Compound & Method & Remark & Result \\
\hline
amorphous Si-N-B (22 at.% N and 9 at.% B, balance Si, 2.233 g/cm3) & r²SCAN+rVV10 & a learned potential made the glass & Young's modulus 126.029 GPa; average coordination number Z 3.650; average bond length 2.114 Å; energy of formation from the elements -0.156 eV per atom; pressure P -3.740 GPa \\
amorphous silicon-carbon-hydrogen (64 at.% Si, 12 at.% C and 24 at.% H, 2.079 g/cm3) & r²SCAN+rVV10 & a learned potential made the glass & Young's modulus 88.622 GPa; average coordination number Z 3.942; average bond length 2.266 Å; energy of formation from the elements 0.207 eV per atom; pressure P -0.438 GPa \\
amorphous carbon-hydrogen (57 at.% C and 43 at.% H, 1.752 g/cm3) & r²SCAN+rVV10 & a learned potential made the glass & Young's modulus 105.749 GPa; average coordination number Z 3.351; average bond length 1.450 Å; energy of formation from the elements 0.111 eV per atom; pressure P 5.749 GPa \\
amorphous carbon-hydrogen (76 at.% C and 24 at.% H, 2.646 g/cm3) & r²SCAN+rVV10 & a learned potential made the glass & Young's modulus 451.660 GPa; average coordination number Z 3.544; average bond length 1.492 Å; energy of formation from the elements 0.382 eV per atom; pressure P 19.826 GPa \\
amorphous Si-N (38 at.% N, balance Si, 2.332 g/cm3) & r²SCAN+rVV10 & a learned potential made the glass & Young's modulus 150.167 GPa; average coordination number Z 3.567; average bond length 1.997 Å; energy of formation from the elements -0.537 eV per atom; pressure P -5.832 GPa \\
amorphous Si₀.₅₃B₀.₂₈N₀.₁₂O₀.₀₇ (2.151 g/cm3) & r²SCAN+rVV10 & a learned potential made the glass & Young's modulus 112.413 GPa; average coordination number Z 3.780; average bond length 2.032 Å; energy of formation from the elements -0.214 eV per atom; pressure P -3.566 GPa \\
amorphous Si56H35O9 at 1.844 g/cm³ & r²SCAN+rVV10 & a learned potential made the glass & Young's modulus 47.326 GPa; average coordination number Z 3.710; average bond length 2.226 Å; energy of formation from the elements -0.218 eV per atom; pressure P 0.812 GPa \\
amorphous Te₀.₇₆As₀.₂₄ & r²SCAN+rVV10 & a learned potential made the glass & Young's modulus 17.806 GPa; average coordination number Z 2.397; average bond length 2.736 Å; energy of formation from the elements 0.122 eV per atom \\